Calculated properties

O-doped zinc-blende Ga0.75Sc0.25N with 12.5% anion substitution and compensating cation vacancies on 4.17% of cation sites, zero stress, one Ga34Sc12N42O6 special quasirandom structure (SQS) | LDA (remark: not checked against measurements) | energy relative to the wurtzite-type (B4) structure: 48.4 meV per formula unit